Computed values

[GGA-PBEsol] triclinic Cu2ZnSnSSe3 (P1, no. 1), uniaxial [001] strain of -1.5%: strain energy Es = 1.137 meV/atom, applied uniaxial stress (σ > 0 for tension) = -1.078 GPa
[PET-OMAD-S (machine-learned potential)] tetragonal MoRh8 (I4/mmm, no. 139), -3% equibiaxial strain in (001), other strain components zero: strain energy Es = 53.55 meV/atom, mean in-plane stress σ∥ (positive = tensile) = -23.25 GPa
[r²SCAN] monoclinic Sr2NbN3 (C2/c, no. 15), +2% equibiaxial strain in (001), other strain components zero: strain energy Es = 7.306 meV/atom, mean in-plane stress σ∥ (positive = tensile) = 3.350 GPa
[r²SCAN] hexagonal InCuAl2O4 (P-6m2, no. 187), uniaxial [11-20] strain of -1.5%: strain energy Es = 2.476 meV/atom, applied uniaxial stress (σ > 0 for tension) = -4.734 GPa
[PET-OMAD-S (machine-learned potential)] In2Ga2STe5 (Cm), +4.5% biaxial strain in the (100) plane, other dimensions held: strain energy Es = 21.85 meV/atom, mean in-plane stress σ∥ (positive = tensile) = 2.185 GPa
[rev-vdW-DF2] monoclinic ditellurium iodide (C2/m, no. 12), [001], [010] shear strain component = +6.75%: strain energy Es = 7.221 meV/atom, shear component of the stress tensor = 0.888 GPa
[r2SCAN+D3(BJ)] C6H9N3S2 (P21), +2.4% biaxial strain in the (001) plane, other dimensions held: strain energy Es = 0.574 meV/atom, mean in-plane stress σ∥ (positive = tensile) = 0.338 GPa
[GAM] monoclinic HfSi4C4Sn (Cm, no. 8), +3% equibiaxial strain in (001), other strain components zero: strain energy Es = 23.05 meV/atom, mean in-plane stress σ∥ (positive = tensile) = 8.929 GPa
[r²SCAN] cubic barium hexafluorostannate (Fm-3m, no. 225), -1.6% equibiaxial strain in (111): strain energy Es = 1.008 meV/atom, mean in-plane stress σ∥ (positive = tensile) = -0.308 GPa
[PET-OMat-S+D3(BJ) (machine-learned potential)] Ruddlesden-Popper strontium orthotitanate (I4/mmm, no. 139), [110], [001] shear strain component = +4.5%: strain energy Es = 6.191 meV/atom, shear component of the stress tensor = 3.154 GPa
[PET-OMAD-S (machine-learned potential)] AlBPSb (Pm), -3% biaxial strain in the (001) plane, other dimensions held: strain energy Es = 22.41 meV/atom, mean in-plane stress σ∥ (positive = tensile) = -6.672 GPa
[PET-MAD-S 1.6+D3(BJ) (machine-learned potential)] monoclinic ordered Ga0.125Al0.875P0.25As0.75 (Pm, no. 6), +1% equibiaxial strain in (100): strain energy Es = 1.822 meV/atom, mean in-plane stress σ∥ (positive = tensile) = 1.294 GPa
[PET-OMat-S (machine-learned potential)] hexagonal Hf2N2Se (P6_3/mmc, no. 194), +1.6% equibiaxial strain in (0001), other strain components zero: strain energy Es = 9.666 meV/atom, mean in-plane stress σ∥ (positive = tensile) = 6.193 GPa
[GGA-PBEsol] In6GaAs6Sb (R3m), +2.4% biaxial strain in the (0001) plane: strain energy Es = 10.61 meV/atom, mean in-plane stress σ∥ (positive = tensile) = 2.432 GPa
[HSE] SrCu4Sn2 (I4/mcm), +2.4% biaxial strain in the (001) plane (remark: doubtful): strain energy Es = 9.718 meV/atom
[PET-OMAD-S (machine-learned potential)] NaBiTi2O6 (R3), +2.4% biaxial strain in the (0001) plane: strain energy Es = 12.48 meV/atom, mean in-plane stress σ∥ (positive = tensile) = 6.892 GPa
[MACE-MPA-0 (machine-learned potential)] tetragonal Co2NiGa3 (P4/mmm, no. 123), -1% equibiaxial strain in (001) (remark: doubtful: it relaxed to a cell whose proportions differ from the given one's by over 8%): strain energy Es = 1.112 meV/atom, mean in-plane stress σ∥ (positive = tensile) = -1.419 GPa
[MACE-MPA-0 (machine-learned potential)] orthorhombic NaCuSe (Cmme, no. 67), +2% equibiaxial strain in (001), other strain components zero (remark: doubtful: it relaxed to a cell whose proportions differ from the given one's by over 8%): strain energy Es = 3.377 meV/atom, mean in-plane stress σ∥ (positive = tensile) = 0.993 GPa
[r²SCAN] hexagonal SrNiO3 (P63/mmc), -3% uniaxial strain along [1-100]: strain energy Es = 5.972 meV/atom, applied uniaxial stress (σ > 0 for tension) = -5.459 GPa
[optPBE-vdW] trigonal ordered In0.25Ga0.75TlSe2 (P3m1, no. 156), +0.5% equibiaxial strain in (0001): strain energy Es = 0.251 meV/atom, mean in-plane stress σ∥ (positive = tensile) = 0.310 GPa
[r²SCAN] trigonal Sn3SeTe2 (P-3m1, no. 164), uniaxial [0001] strain of +0.5%: strain energy Es = 0.123 meV/atom, applied uniaxial stress (σ > 0 for tension) = 0.260 GPa
[r²SCAN] hexagonal chromium disilicide, -1.5% equibiaxial strain in (0001): strain energy Es = 8.064 meV/atom, mean in-plane stress σ∥ (positive = tensile) = -7.675 GPa
[LDA] Ni4SiGe3 (Pm), +1.5% biaxial strain in the (010) plane (remark: doubtful): strain energy Es = 3.516 meV/atom
[PET-MAD-S 1.6 (machine-learned potential)] hexagonal Sc3CoGa3Ge2 (P-62m, no. 189), +1.5% [1-100] uniaxial strain, lateral dimensions fixed: strain energy Es = 1.909 meV/atom, applied uniaxial stress (σ > 0 for tension) = 2.463 GPa